DFT results

wurtzite AlN [P6$_3$mc], hafnium-sulfur pair (HfAl–SN), charge +1, spin 1/2, about Cs symmetry, nucleus: Al with 3 N at 1.85 to 1.86 Å and 1 S at 2.21 Å, 3.83 Å from the atom with the most spin | r2SCAN on HSE06 geometries (remark: the isotropic part lacks core polarization) | isotropic ²⁷Al HFCC 48.1 MHz | axial part b of the aluminum-27 hyperfine interaction (A∥ = A$_{iso}$ + 2b) 3.99 MHz